DFT results

gas-phase reaction AlH2Me → AlH + CH4 | transition-state theory on r²SCAN-D4//PBE0-D3(BJ) (remark: not checked against measurements) | lg(k∞/s⁻¹) at T = 200 °C -18.5 | lg(k∞/s⁻¹) at T = 300 °C -12.9 | lg(k∞/s⁻¹) at T = 400 °C -8.9